r2SCAN ΔSCF on r2SCAN+rVV10 geometries predicts that a C atom (in C2H6Ga; bonded to 3 H and Ga; one of 2 alike) of reacted GaMe3 (split into C2H6Ga (on Ge) and CH3 (on Si)) on Si0.5Ge0.5(100)(2×1) surface with one hydrogen atom bonded to each end of every dimer (θ = 0.82 nm⁻²) (remark: its lab check passed, but had no case like this; one random arrangement of the alloy; other products may be lower) has an E_B(C 1s) (adsorbate-free surface E_vac = 0, calibrated to one experimental line) of 288.66 eV.

HSE06-D3(BJ)//r2SCAN+rVV10 gives the etch step F2(g) → F (on a further Si) + F (on its neighbour Si and a further Si), with the surface's Si-Si parted (the first reaction of F2 near the Ge-Si back bond of (*Si)2GeF2; once the site has reacted with 1 F2; Ge in place of the reacting Si atom) on F-terminated Si(100)-(2×1), one F per dimer atom (1.18 nm² surface cell) (remark: not checked against measurements) a binding energy of the reactant on the surface before reaction (negative if bound) of -0.02 eV and a reaction energy ΔE_r from the isolated reactants to the product of -5.35 eV.

r2SCAN+rVV10 gives a freestanding (101)-oriented HfO2 thin film 4 cation layers thick, cut from the ferroelectric orthorhombic Pca2_1 phase (polar c axis, 1 O²⁻ moved from the negative face to the positive face per 1×2 surface supercell of 73 Å²) (remark: not checked against measurements; it may have no barrier to the lower form; only metastable) a surface formation energy (mean of both faces) of 2.1 J/m^2, a total energy relative to the bulk m-phase (P21/c) of 1248.2 meV per cation, a per-pair energy of adding charges to the surfaces of the bare film (negative means energetically favourable) of -0.686 eV, an energy relative to the most stable structure found for this film of 15 meV per cation, a vacuum level difference between the polar faces (positive minus negative) of -0.02 eV and a shift in bulk-based ionization potential from the bare-slab value (averaged over both surfaces) of 0.54 eV.

ωB97X-D3(BJ) gives the transition state of the gas-phase abstraction Ru(PhEt)(chd) + H → Ru(cyclo[C(CHCH3)CHCHCHCHCH])(chd) + H2 (doublet path; PhEt: ethylbenzene, chd: 1,3-cyclohexadiene) a r(C–H) for the bond being broken of 1.30 Å, a Mayer bond order of the breaking C–H bond of 0.52, a forming H–H bond length of 0.99 Å and a Mayer bond order of the forming H-H bond of 0.45.

r2SCAN+rVV10 gives Cl_S + Cl_S (top–bottom nearest neighbors) in MoS2 (2H, free-standing monolayer) (remark: such values missed their lab check) a (2+/+) double donor level above the valence band of 0.12 eV, a (2+/+) double donor level below the conduction band of 1.65 eV, a vacuum-referenced (+2/+1) charge transition level of -6.04 eV, a (+/0) donor level above the valence band of 1.00 eV, a donor ionization energy (+/0) of 0.77 eV and a vacuum-referenced (+1/0) charge transition level of -5.16 eV.

detailed balance with unit sticking on rev-vdW-DF2 predicts that TaF5 on N-terminated ε-TaN(10-11) (remark: this method missed its lab check on binding energies; some starts fell apart, so it may be short-lived) has a log10 of the desorption rate constant in s⁻¹ at 200 °C of -16.6, a log10 of the desorption rate constant in s⁻¹ at 300 °C of -10.6 and a log10 of the desorption rate constant in s⁻¹ at 400 °C of -6.4.

DFT (LDA) predicts that polar orthorhombic (Pca21) ZrO2 with Sc on 6.25% of the cation sites, compensating vacancies on 1.56% of the O sites and uncompensated vacancies on 1.56% of the O sites (stress-free, one quasi-random Zr30Sc2O62 cell, uniform polarization reversal with oxygen crossing the cation planes, through Pbcm) (remark: not checked against measurements) has a transition-state energy for polarization switching, relative to the initial polar state of 126.9 meV per formula unit, an E_reversed − E_initial (dopants fixed in place) of 10.5 meV per formula unit and a ferroelectric polarization P_s along c, half of the total reversal 2P_s of 66.2 μC/cm2.

ωB97X-D3(BJ) predicts that gaseous MnCpF⁻ (septet, anion of: (cyclopentadienyl)fluoromanganese) (remark: a ground state's spin is unsure; the ion may have a lower form) has a zero point energy (ZPE) of 2.273 eV.

LAK on r2SCAN geometries gives 4H-SiC (P63mc) with Sb on 2.78% of the C sites (1.3×10²¹ cm⁻³) (periodic array of neutral dopants, site beside 4 Si (hexagonal), at the undoped r2SCAN lattice, site symmetry 3m, no spin-orbit coupling) (remark: the same calculation in HSE06 missed its lab check; another form is close in energy, and other methods may prefer it) an optical mass for the same number of electrons added to the frozen bands of the undoped host of 0.456 m_e and an unscreened ħω_p (undoped host, rigid bands, same electron concentration) of 2.02 eV.

RPBE on rescaled PBEsol geometries gives a substrate-free layer, 0.73 nm thick, parallel to the (110) plane of cubic cobalt metal (space group Fm-3m) (number of atomic layers N = 6) (remark: not checked against measurements) an E − E_bulk per atom at 0 K of 0.401 eV/atom and an excess energy normalized by the nominal surface area at 0 K of 2.16 J/m^2.

hybrid DFT (HSE06) gives an As(Si)-P(Si) pair in α-quartz silicon(IV) oxide (space group P3_221) (charge -1, spin 1/2, about C1 symmetry, nucleus: O with 1 Si at 1.59 Å and 1 As at 1.82 Å, 1.82 Å from the atom with the most spin) (remark: this charge is never the stable one) an isotropic ¹⁷O HFCC of -7.75 MHz, a ¹⁷O anisotropic hfi parameter (A∥ − a)/2 of -6.79 MHz, a nuclear quadrupole coupling constant of ¹⁷O of -6.79 MHz, an electric field gradient asymmetry parameter of 0.43, a site spin magnetisation (Voronoi-cell integration) of 0.047 electrons and a net s-electron spin within the atom's projector augmented-wave sphere of 0.001 electrons.

RPBE//rev-vdW-DF2 gives Ti(NH2)Cl2* → Ti(NH2)Cl* + Cl* on N/Ti-terminated TiN(100) (remark: this method puts whole depositions too far uphill) a reaction energy with each species adsorbed separately of 0.55 eV.

transition-state theory on r2SCAN+rVV10 gives tetrakis(dimethylamido)hafnium adsorbed on a full inhibitor layer of ethanol (bound by EtOH → C2H5O* + ½ H2; 5.7 per nm²), less one molecule per cell, on clean ruthenium (0001) surface (lateral cell area 1.57 nm², under 10 Pa of gas) (remark: not checked against measurements; the inhibitors move aside, over an unknown barrier; with estimated vibrations) a log10 θ_mol,eq (fractional, non-reactive) at 250 °C of -10.6.

r2SCAN+rVV10 predicts that one Pd atom on suspended single-layer 1H-MoSe2 with a vacancy cluster of one Mo plus its six nearest-neighbour Se atoms (remark: not checked against measurements; the empty opening is metastable; leaving the opening costs more) has an energy barrier for passing through the monolayer from the landing site of 0.76 eV.

TASK predicts that O vacancy close to the GaN(1-100)/SiO2 interface (5.4 Å deep in the a-SiO2 layer measured from interface 2, bonded to 2 Si) (remark: one site in one model; a metastable level in HSE06; the same calculation in HSE06 missed its lab check) has a +2/+1 CTL relative to the GaN VBM of 0.77 eV.

harmonic transition-state theory on RPBE//rev-vdW-DF2 gives H atom transfer from adsorbed CH3CH to the Al-terminated θ-CuAl2(001) surface, leaving CH3C* (remark: the surface itself rearranges) a log10 k_f(200 °C) in s⁻¹ of 0.7, a log10 k_f(300 °C) in s⁻¹ of 3.0, a log10 k_f(400 °C) in s⁻¹ of 4.6 and a log10 of the reverse rate constant in s⁻¹ at 300 °C, per site at unit coverages of 4.8.